Calculated properties

compound  space group  system  theory  remark  result
SiH3N(CH3)2* scission to SiH2N(CH3)2* + H* over Ni-terminated δ-phase Ni2Si (100) (lattice axes b < a < c) carrying 5.7 preadsorbed CO per nm²  -  simulation cell of 1.05 nm² in the surface plane  RPBE//rev-vdW-DF2  the layer rearranges into a higher form than its reference, and a lower one may exist  transition-state energy referenced to the vapour-phase reactant -0.37 eV; transition-state energy relative to that on the clean surface, both referenced to the gas phase 0.70 eV
W(110)-(2×1)-O (0.5 ML, threefold hollow sites) after adsorption of 10.6 F atoms/nm²  -  removal of one surface atom as WF5(g), lateral cell area of 1.13 nm²  RPBE//r²SCAN+rVV10  not checked against measurements; a rebuilt layer, which a real surface needn't reach; an upper bound  ΔE_removal at the most favorable site found, with any ligands drawn from the surface 1.04 eV
Si2H6(a) → SiH3SiH2(a) + H(a) on the Rh(111) surface with a preadsorbed fluorine density of 11.9 atoms/nm²  -  simulation cell of 1.01 nm² in the surface plane  RPBE//rev-vdW-DF2  an adsorbed state may be short-lived; it may split as it lands; the saddle has no imaginary mode on a rigid slab; a reactant or product has no intact minimum; the reactant is unbound in this method, so this means little  activation barrier relative to the adsorbed reactant 0.20 eV
Mo(110) surface with a 1/2 ML (2×1) oxygen overlayer in threefold sites  -  C atom (bonded to 3 H and C; C-C 1.53 Å; one of 3 alike) of intact adsorbed Hf(NEtMe)4, surface coverage 0.55 nm⁻²  r²SCAN ΔSCF on r²SCAN+rVV10 geometries  not checked against measurements; at best metastable, as a reacted form is lower  core-level C 1s binding-energy shift (relative to C bonded to 3 H and C in gaseous Hf(NEtMe)4, after adding the adsorbate-free surface's work function) -0.43 eV; initial-state part of the C 1s shift (relative to C bonded to 3 H and C in gaseous Hf(NEtMe)4, after adding the adsorbate-free surface's work function) 1.07 eV; final-state (screening) part of the C 1s shift (relative to C bonded to 3 H and C in gaseous Hf(NEtMe)4, after adding the adsorbate-free surface's work function) -1.50 eV
wurtzite gallium mononitride  P6_3mc  complex of the Ga vacancy and a Sn atom occupying a Ga lattice site (V_Ga–Sn_Ga), ground-state structure at each charge state q  DD-r²SCAN  not checked against measurements  acceptor level (0/-) above E_v 1.86 eV; rate of change with pressure of E_T − E_V for the (0/-1) level -1 meV/GPa; pressure dependence of the (0/-1) level depth below E_C, d(E_C − E_T)/dP 39 meV/GPa
hydroxylated (101) face of α-cristobalite SiO2 with 4.9 OH nm⁻² present as single silanols  -  band of the bend of OH bonded to Si (mixed with the Si-O stretch of OH bonded to Si; one mode per cell) at the reacting site after the step O-MoCl3(OH)* + H2O → O-MoCl2(OH)2* + HCl (earlier: MoCl5 binds at O-H and loses Cl as HCl, then H2O replaces the grafted group's Cl with OH, releasing HCl), lateral cell size 1.6 nm²  DFT-PBEsol  such values missed their lab check in r2SCAN+rVV10; the product may have lower forms  harmonic vibrational wavenumber ν̃ 1013 cm-1
reaction H2O* → OH* + H* on Si-terminated IrSi(011) (axes b < a < c) precovered with 5.1 OH per nm²  -  simulation cell of 1.57 nm² in the surface plane  harmonic transition-state theory on optB88-vdW//rev-vdW-DF2  the same calculation in rev-vdW-DF2 missed its lab check on clean surfaces' barriers; the layer rearranges into a higher form than its reference, and a lower one may exist  log10 of the reverse reaction rate per site in s⁻¹ at unit coverages and 300 °C 4.9
In-Ga-O in the amorphous phase (In:Ga at. ratio 1:1)  -  In atom (bonded to 4 O and 1 H; to 5 O without the defect; 2.03 Å from the defect) at an O vacancy with one H 4.3 Å away (charge -1; as H on metal; the missing O was bonded to 1 In and 2 Ga; the metals nearest to the vacant site are Ga at 1.6 Å, Ga at 1.7 Å, In at 1.8 Å, Ga at 2.7 Å and Ga at 4.2 Å)  DFT-r2SCAN  not checked against measurements; a learned potential made the glass; metals trap two of the electrons, and in HSE06 such forms are almost never as stable as charge +1; without the cell's charged background, about 0.2 eV higher per unit of positive charge; with the core hole its sign may differ  initial-state ΔBE(In 1s) vs. the In mean in the defect-free film 0.51 eV; initial-state In 1s core-level binding energy shift relative to the same atom in the defect-free structure 0.29 eV
NH2/NH-terminated β-Si3N4(0001) (6.0 NH2 nm⁻², 6.0 NH nm⁻²)  -  band of the bend of NH bonded to two Si (the lower in wavenumber of 2 such; 3 modes per cell) at the reacting site before the step N-H* + HfI4 → N-HfI3* + HI, lateral cell size 1.5 nm²  DFT-PBEsol  not checked against measurements  IR intensity per cell from the dynamic dipole normal to the surface 20 km/mol
diffusion of the pair of substitutional Al and a vacancy on Si sites along the Σ3 (111)[1-10] symmetric tilt grain boundary in fluorite NiSi2  -  -  DFT-r2SCAN  not checked against measurements  ΔE_m ([1-10]) 1.58 eV; ΔE_m ([11-2]) 1.58 eV; lowest-direction migration energy relative to bulk 0.14 eV; migration barrier in the easiest direction minus the bulk's, plus the segregation energy 1.64 eV
tetragonal magnesium difluoride  -  Rh atom occupying a Mg lattice site (Rh_Mg)  DD-RSH-CAM  -  E_ZPL (hole capture, initial charge 0) 7.47 eV; Franck–Condon shift for hole capture at charge 0 2.62 eV; mean phonon energy of the q → q + 1 hole-capture transition with q = 0 55 meV; lower-bound Huang-Rhys factor for capture of a hole by the defect with charge 0 47.2; classical NMP hole-capture barrier (initial charge state 0) 2.24 eV; luminescence peak if a centre of charge 0 captures a hole radiatively 4.85 eV
In-Ga-O in the amorphous phase (In:Ga at. ratio 3:1)  -  O atom (bonded to 2 In and 2 Ga at 1.94 to 2.37 Å), pristine, quenched model 8  HSE06 on r²SCAN geometries  such values missed their lab check; a learned potential made the glass  ¹⁷O C_Q -3.40 MHz
rutile GeO2  P42/mnm  N on O's site, net spin 1 μB at charge +2 and 0 μB at charge +1, in a metastable form at charge +2  HISS  one charge is never the lowest (negative U); this method missed its lab check  double donor level (2+/+) above E_v 1.34 eV; double donor level (2+/+) below E_c 3.70 eV
CH2OH on EtCp-precovered Ru(10-15) (1.8 EtCp/nm²)  -  simulation cell of 1.69 nm² in the surface plane  rev-vdW-DF2  -  net Bader charge of the adsorbate -0.30 e; Δφ on adsorption 0.07 eV; highest harmonic wavenumber of the adsorbate 3350 cm-1
polar orthorhombic (Pca21) ZrO2 with Gd on 12.5% of the cation sites and compensating vacancies on 3.12% of the O sites  -  clamped to the polar phase's (001) plane at 0% biaxial strain, in its own lowest orientation, one quasi-random Zr28Gd4O62 cell  DFT-PBEsol  not checked against measurements; 4f levels left out  calculated electronic band gap (counting any defect levels) 3.5 eV
a-Ru48Al12N40  -  prepared by the melt-quenching technique  DFT-PBEsol  some light atoms bonded to each other; not fully relaxed; a learned potential made the glass  minimum Al–Al interatomic distance 2.54 Å; closest Al···N contact 1.80 Å; closest Al···Ru contact 2.41 Å; minimum N–N interatomic distance 1.14 Å; closest N···Ru contact 1.80 Å; minimum Ru–Ru interatomic distance 2.38 Å